- zinc-blende CdTe in F-43m, cadmium-site zinc, charge 0, atom: Te with 1 Zn at 2.68 Å and 3 Cd at 2.85 Å, 2.7 Å from the defect: r2SCAN ΔSCF (remark: such values missed their lab check, which had only other elements) EB(Te 3d) − EB(Te 3d, perfect crystal) 0.06 eV, initial-state Te 3d binding-energy shift with respect to the pristine crystal 0.05 eV, final-state term of the Te 3d CLS (referenced to the defect-free bulk) 0.01 eV